Calculated properties

According to r2SCAN meta-GGA, Hf₃TaC₄ (P4/mmm) has a density of 13.12 g/cm³, a mean distance to the nearest neighbour of 2.266 Å, a lattice constant a of 3.249 Å, a lattice constant c of 9.168 Å and a mean distance from the Ta site to its 6 nearest neighbours of 2.276 Å.